Computed values

ScHf2Ge4VSe12 (P312)
functional: r2SCAN+rVV10
formation energy: -0.9 eV/atom

rhombohedral Ra2P2S6 (R-3m)
functional: r2SCAN+rVV10
magnetic moment: 0.0 μB/atom

tetragonal W2Ge3Si (P4mm)
functional: DFT-r2SCAN
calculated band gap: 0.0 eV

palmierite-type Sr3V2O8, (11-23) face
functional: DFT-r2SCAN
surface energy: 0.8 J/m2